Crystal, System, Method, Remark, Result
amorphous InGaZnO4 (cooled at 270 K/ps), "O atom (bonded to 2 Ga and 1 Zn; 2.28 Å from the defect) at an O vacancy (charge +2; the missing O was bonded to 1 In, 1 Ga and 1 Zn; nearest metals Ga at 1.7 Å, Zn at 2.4 Å, In at 2.9 Å, Zn at 3.1 Å and In at 3.6 Å)", DFT (r2SCAN), such values missed their lab check; a learned potential made the glass; the structure isn't a minimum in HSE06, ¹⁷O quadrupolar coupling constant C_Q -6.31 MHz; quadrupolar asymmetry parameter ηQ 0.84
"Ir(CH2CHCH2)(CH2CHCH)* → Ir(CH2CHCH2)* + CH2CHCH* step on the Si-terminated IrSi(011) surface, indexed with b < a < c", -, harmonic transition-state theory on optB88-vdW//rev-vdW-DF2, "the same calculation in rev-vdW-DF2 missed its lab check on barriers; the barrier may be too low, as DFT didn't follow the whole path", "decadic logarithm of the forward rate coefficient in s⁻¹ at 200 °C 10.3; decadic logarithm of the forward rate coefficient in s⁻¹ at 300 °C 11.0; decadic logarithm of the forward rate coefficient in s⁻¹ at 400 °C 11.4; log10 of the site-normalized backward rate constant in s⁻¹ at unit coverages, 300 °C 6.0"
w-AlN, "oxygen interstitial (O_i), charge -1, spin 1/2, about Cs symmetry, nucleus: Al with 4 N at 1.84 to 1.89 Å, 3.68 Å from the atom with the most spin, mean of 2 alike", PBEsol on HSE06 geometries, this charge is never the stable one, ²⁷Al quadrupolar coupling constant -2.43 MHz; site spin magnetisation (Voronoi-cell integration) 0.008 electrons
pair of neutral Pd and Pt atoms in vacuum, "lowest-lying state found, measured from the free-atom dissociation limit", scalar-relativistic r²SCAN, "not checked against measurements; lacks spin-orbit coupling, which matters here", interaction energy ΔE_int at 1.8 Å 3.377 eV; interaction energy ΔE_int at 2 Å -0.977 eV; interaction energy ΔE_int at 2.2 Å -2.395 eV
gaseous HfMeCl3, name: trichloro(methyl)hafnium, ωB97M-V//ωB97X-D3(BJ), -, C 2p character of the orbital vacated on vertical ionization 68 %; Hf 5d character of the orbital vacated on vertical ionization 14 %; H 1s character of the orbital vacated on vertical ionization 4 %; RMS radius of the vertically ionized orbital 1.4 angstrom
[ZrF(OH)2(H2O)4]⁺ in aqueous solution, "pentagonal dipyramidal, spin singlet", ωB97M-V/SMD//B3LYP-D4 with no outer waters, -, zirconium–fluorine Wiberg bond order (WBO) 0.68; zirconium–hydroxo Wiberg bond order (WBO) 0.85; lowest Zr–O(H2O) WBI 0.28; largest Zr–water Wiberg bond order 0.34
clean α-Al2O3(0001) surface, "C atom (in C4H12NSi; bonded to 3 H and N; one of 2 alike) of reacted SiMe2(NMe2)2 (split into C4H12NSi (on Al and O) and C2H6N (on Al)), adsorbed at an areal density of 0.73/nm²", PBEsol ΔSCF on r²SCAN+rVV10 geometries, not checked against measurements; other products may be lower, C 1s core-level binding energy minus that of C bonded to 3 H and one N in SiMe2(NMe2)2(g) -0.18 eV
gaseous SbO(OH), name: hydroxooxoantimony, r²SCAN-D4//ωB97X-D3(BJ), not checked against measurements, VIE 9.98 eV; first adiabatic ionization energy 9.68 eV; electron affinity at the fixed neutral geometry 1.12 eV; adiabatic EA 1.37 eV; vertical photodetachment energy of the anion 1.43 eV